Computed values

Compound, System, Theory, Remark, Result
amorphous SiO2 with 4.1 Si-CH3 per nm², "N atom (in a molecule with no bond to the surface; bonded to 2 C and Zr; one of 4 alike) of intact adsorbed Zr(NEtMe)4, coverage 0.69 per nm²", PBEsol ΔSCF on r2SCAN+rVV10 geometries, "its lab check passed, but had no case like this; one small patch, and a learned potential made the glass", N 1s XPS peak position on a binding-energy scale zeroed at the adsorbate-free surface's vacuum level and calibrated with one measured line 401.93 eV
"Mo(110)-(2×1)-O (θ = 1/2, 3-fold hollow sites)", "N atom (bonded to 2 C and Zr, and to Mo of the surface) of intact adsorbed Zr(NMe2)4, coverage 0.89 per nm²", RPBE ΔSCF on r2SCAN+rVV10 geometries, "its lab check passed, but had no case like this; partly dissociated, with a bond stretched by over 18%", N 1s XPS peak position on a Fermi-referenced binding-energy scale calibrated with one measured line 398.20 eV
bare (101̄0) face of AlN, "N atom (bonded to 2 C and Si, and to Al of the surface) of intact adsorbed SiMe3(NMe2), coverage 1.08 per nm²", r2SCAN ΔSCF on r2SCAN+rVV10 geometries, "its lab check passed, but had no case like this; at best metastable, as a reacted form is lower", N 1s XPS peak position on a binding-energy scale zeroed at the adsorbate-free surface's vacuum level and calibrated with one measured line 404.80 eV; nitrogen 1s core-electron binding energy shift (ΔCEBE) from the same level in the substrate 3.69 eV; initial-state component of the N 1s binding energy shift with respect to the substrate line 3.08 eV; final-state (screening) contribution to the N 1s binding energy shift from the substrate line 0.61 eV
0.25 ML O(hcp)/Ru(0001)-(2×2), "N atom (in C2H6N; bonded to 2 C, and to Ru of the surface) of reacted Sn(NMe2)4 (split into C6H18N3Sn (on Ru) and C2H6N (on Ru)), coverage 0.99 per nm²", RPBE ΔSCF on r2SCAN+rVV10 geometries, "its lab check passed, but had no case like this; other products may be lower", N 1s XPS peak position on a Fermi-referenced binding-energy scale calibrated with one measured line 397.37 eV
bare (100) face of TiN, "N atom (bonded to H, C and N; donating an H bond to N) of intact adsorbed 1,2,4-triazole, coverage 0.86 per nm²", PBEsol ΔSCF on r2SCAN+rVV10 geometries, "its lab check passed, but had no case like this", N 1s XPS peak position on a Fermi-referenced binding-energy scale calibrated with one measured line 401.77 eV; nitrogen 1s core-electron binding energy shift (ΔCEBE) from the same level in the substrate 4.33 eV
clean (0001) surface of β-Si₃N₄, "N atom (bonded to 2 C and Hf) of intact adsorbed Hf(NMe2)4, coverage 0.67 per nm²", r2SCAN ΔSCF on r2SCAN+rVV10 geometries, "its lab check passed, but had no case like this; the surface is metastable, as it has a lower form; partly dissociated, with a bond stretched by over 18%", N 1s XPS peak position on a binding-energy scale zeroed at the adsorbate-free surface's vacuum level and calibrated with one measured line 403.40 eV; nitrogen 1s core-electron binding energy shift (ΔCEBE) from the same level in the substrate 0.76 eV; initial-state component of the N 1s binding energy shift with respect to the substrate line 0.59 eV; final-state (screening) contribution to the N 1s binding energy shift from the substrate line 0.17 eV
amorphous Al2O3 with 7.2 F per nm², "N atom (bonded to N) of intact adsorbed N2O, coverage 0.90 per nm²", HSE06 ΔSCF on r2SCAN+rVV10 geometries, "its lab check passed, but had no case like this; one small patch, and a learned potential made the glass; the surface is metastable, as it has a lower form; less sure, as electrons probably drifted into a level that the hole pulls down", N 1s XPS peak position on a binding-energy scale zeroed at the adsorbate-free surface's vacuum level and calibrated with one measured line 409.73 eV
amorphous HfO₂ with 6.7 OH groups/nm², "N atom (bonded to N and O) of intact adsorbed N2O, coverage 0.84 per nm²", HSE06 ΔSCF on r2SCAN+rVV10 geometries, "its lab check passed, but had no case like this; one small patch, and a learned potential made the glass; less sure, as electrons probably drifted into a level that the hole pulls down; functionals disagree widely", N 1s XPS peak position on a binding-energy scale zeroed at the adsorbate-free surface's vacuum level and calibrated with one measured line 410.94 eV
monoclinic HfO2(010) between TiN(001) electrodes with 3.7 more O per nm², added N atom (bonded to 2 Ti at 1.87 to 1.94 Å and 1 Hf at 1.99 Å; 1.7 Å into the monoclinic HfO2(010) from the electrode's outer plane) at interstitial N (1.7 Å into the monoclinic HfO2(010) from the electrode's outer plane) in a stack, r2SCAN ΔSCF, atoms' shifts narrowly missed their lab check; one small model of the interface; includes a wider rearrangement of the stack, Fermi-level-referenced N 1s binding energy (calibrated with one measured line) 395.33 eV; N 1s binding energy shift with respect to the average peak position within the electrode without the defect -1.83 eV
hydroxylated (111) surface of bixbyite-type In₂O₃ with a bridging OH coverage of 3.4 nm⁻², "N atom (in C9H24HfN3; bonded to 2 C and Hf, and to In of the surface) of the adsorbed product of the step O-H* + Hf(NEtMe)4 → O-Hf(NEtMe)3* + HNEtMe, coverage 0.56 per nm²", PBEsol ΔSCF on r2SCAN+rVV10 geometries, "its lab check passed, but had no case like this; the product may have lower forms", N 1s XPS peak position on a binding-energy scale zeroed at the adsorbate-free surface's vacuum level and calibrated with one measured line 402.25 eV